{"compound": "reaction step NiCl2* + Al(N(CH3)2)3* → NiCl* + Al(N(CH3)2)3Cl* on NiAl(110) with both Al and Ni in the terminating layer", "method": "harmonic transition-state theory on rev-vdW-DF2", "remark": "this method missed its lab check on barriers; only an estimate, as no saddle converged", "log10(k_f/s⁻¹) at 200 °C, per site at unit coverages": 0.9, "log10(k_f/s⁻¹) at 300 °C, per site at unit coverages": 2.7, "log10(k_f/s⁻¹) at 400 °C, per site at unit coverages": 4.0, "log10 of the backward rate constant in site⁻¹ s⁻¹ at 300 °C and unit coverages": 7.2}
{"compound": "amorphous oxide of In and Zn in the atomic ratio 1:1", "system": "In atom (neighbours O at 2.11, 2.16, 2.26, 2.30 and 2.38 Å; H at 1.86 Å; nearest metal Zn at 3.18 Å; 1.86 Å from the defect) at an O vacancy holding one H (charge +1; as H on metal; the missing O was bonded to 4 In; nearest metals In at 2.1 Å, In at 2.2 Å, In at 2.8 Å, Zn at 3.2 Å and In at 3.2 Å)", "method": "LAK ΔSCF on r2SCAN geometries", "remark": "not checked against measurements; a learned potential made the glass; includes a lasting rearrangement of the glass; without the cell's charged background, about 0.2 eV higher per unit of positive charge", "In 3d binding energy relative to the average for indium in the defect-free film [eV]": -0.10}